Calculated properties

We ran DFT (PBEsol) on tetragonal Al1 H1 O3 Sr2 (I4mm) and found that its mean electron mass is 1.54 m_e.
We ran r2SCAN meta-GGA on AlNbO4 (F-43m) and found that its mean electron mass is 2.39 m_e.
When tetragonal Cd1 Pb4 S5 (I4/m) is calculated with TASK, the mean electron mass is 0.26 m_e.
We ran DFT (PBEsol) on Ca3Zn3BiSb2H3 (R3) and found that its mean electron mass is 0.23 m_e.